Calculated properties

rev-vdW-DF2 predicts that Hf(NEtMe)4 adsorbed on Ru(0001), with a quarter layer of O in hcp hollows (2×2) (associative (non-dissociative) adsorption at 0.57 nm⁻²) has a shortest Hf(adsorbate)-O(surface) bond length of 2.12 angstrom. r2SCAN+rVV10 predicts that Hf(OiPr)4 adsorbed on Mo(110), with half a layer of O in threefold hollows (2×1) (associative (non-dissociative) adsorption at 0.55 nm⁻²) has a shortest Hf(adsorbate)-O(surface) bond length of 2.17 angstrom, a shortest O(adsorbate)-Mo(surface) bond length of 2.13 angstrom, a maximum adsorption-induced Hf–O bond length change of 0.215 angstrom, a maximum adsorption-induced C–O bond length change of 0.050 angstrom and a maximum adsorption-induced C–H bond length change of 0.049 angstrom. vdW-DF2 gives HfBr4/O-terminated TiN(111), O filling the next N layer, one in three O bearing H (associative (non-dissociative) adsorption at 1.08 nm⁻²) (remark: an idealized termination) a shortest Hf(adsorbate)-O(surface) bond length of 2.08 angstrom.